| crystal | space group | system | method | remark | result | experiment |
|---|---|---|---|---|---|---|
| Pt2VSe4Te2 | C2/m, No. 12 | neutral antisite vanadium on the tellurium sublattice, 27-atom host supercell | HSE12 | - | net spin magnetization integrated over the cell 7.527 μB; largest on-site spin moment 2.108 μB | - |
| Mn4CaGe6 | I-42m, No. 121 | (001) slab, 4.4 Å thick film | r2SCAN | doubtful | surface energy 0.80 J m⁻² | - |
| Sn2GaAu2 | Cmc21, No. 36 | (010) slab, 13.0 Å thick film | HSE06 | - | WF 4.22 eV | - |
| half-Heusler MgPdSb | F-43m | - | WC | - | DOS within ~0.4 eV of EF 0.403 states/eV per atom | - |
| Ti2Rh4Ni2B | I4/mmm | (101) surface, 8.8 Å film | PET-OMat-S (machine-learned potential) | - | surface energy 2.00 J m⁻² | - |
| AgPtZrMg | F-43m, No. 216 | (110) slab, 9.3 Å thick film | HSE12s | - | calculated bandgap energy 0.00 eV | - |
| Pt2CoRh | R-3m, No. 166 | (11-20) slab, 4.0 Å thick film | PBEsol | - | calculated bandgap energy 0.00 eV | - |
| IrPtB4 | Pmm2 | - | r2SCAN | - | DOS within ~0.4 eV of EF 0.310 states/eV per atom; ΔH_mix relative to IrB2 (Pmmn) and PtB2 (Pmmn) 19.27 meV atom⁻¹ | - |
| Ca3Sr3As4P2 | P-62m, No. 189 | neutral strontium vacancy, 36-atom host supercell | r2SCAN | doubtful: the moment doesn't fit the electron count, so bands are partly filled on this k-mesh | net spin magnetization integrated over the cell 0.517 μB; largest on-site spin moment 0.108 μB | - |
| Ni9MnHf2 | P4/mmm, No. 123 | neutral nickel vacancy (site 4 of 4), 48-atom host supercell | PBEsol | - | mean radial shift ⟨Δr⟩ of the defect's first neighbours (negative if inward) -0.018 Å; maximum change in position of a host atom 0.117 Å | - |
| InRh2Np2 | P4/mbm, No. 127 | - | PBEsol+SOC | - | DOS within ~0.2 eV of EF 2.240 states/eV per atom; largest on-site spin moment 2.809 μB; maximum absolute site-resolved orbital moment m_orb 2.688 μB | - |
| AlGa2LaMg | I-4m2, No. 119 | (100) slab, 8.6 Å thick film | HSE06 | - | WF 3.94 eV | - |
| AlAu3Pd4 | I4/mmm, No. 139 | neutral gold vacancy (next to 4 Au and 8 Pd), 32-atom supercell, referenced to the pure elements | r2SCAN | - | defect formation enthalpy ΔHf 1.39 eV | - |
| ordered As2S1.5Te1.5 | Cm, No. 8 | - | rev-vdW-DF2 | - | mean interlayer distance 9.344 Å | - |
| Zn4Mg6Ba | P-6m2, No. 187 | neutral native magnesium interstitial, 33-atom host supercell | PBEsol | - | DOS within ~0.4 eV of EF 0.377 states/eV per atom | - |
| Zr3C | R-3m | - | PET-MAD-S 1.6 (machine-learned potential) | - | elastic tensor component C44 47.21 GPa; Hill-averaged Poisson ratio 0.243 | - |
| SnFe3 | Fm-3m, No. 225 | zinc at the iron position (next to 4 Fe and 4 Sn), 4.17% Zn-doped | MS-PBEl | - | DOS within ~0.4 eV of EF 0.767 states/eV per atom; spin polarization near EF -44.68 %; net spin magnetization integrated over the cell 52.42 μB; largest on-site spin moment 2.620 μB | - |
| ZnNbF6 | P312 | neutral O interstitial, 24-atom cell | r2SCAN | - | DOS within ~0.4 eV of EF 0.553 states/eV per atom | - |
| CoIr3Ru | C2/m, No. 12 | (100) slab, 9.7 Å thick film | r2SCAN | - | DOS within ~0.2 eV of EF 1.068 states/eV per atom; spin polarization near EF -4.02 %; largest on-site spin moment 2.080 μB | - |
| BeCd3Te4 | P-43m | - | HSE06 | - | a-axis lattice constant 6.324 Å | - |
| TlVF2 | R-3m, No. 166 | (11-20) slab, 6.5 Å thick film | HSEsol | - | magnetization M 0.71 μB/atom | - |
| ordered Cs2Ba0.5Sr0.5CdAs2 | I-42m, No. 121 | - | HSE06 | - | formation energy per atom -0.68 eV per atom | - |
| chalcopyrite copper aluminum diselenide | - | bismuth at the aluminum position, 1 of 8 replaced | HSE06 | - | calculated widest gap in the density of states around EF 1.862 eV; calculated energy separation between the highest filled and lowest empty states 1.862 eV | undoped CuAlSe2 (chalcopyrite, I-42d): band gap = 2.7 eV (direct) |
| InZnAgTe3 | Cm, No. 8 | - | r2SCAN | - | cell volume per atom 32.1 Å^3/atom | - |